PdMnSi [P-62m] (on the lattice of NbMnSi) was studied in r2SCAN+rVV10, where its magnetic moment equals 1.0 μB per atom. Within DFT (LDA), PbSiGe2 [P3m1] (-2.25% uniaxial strain along [0001]) is found to have a N(E) within ~0.2 eV of EF of 0.116 states/eV per atom.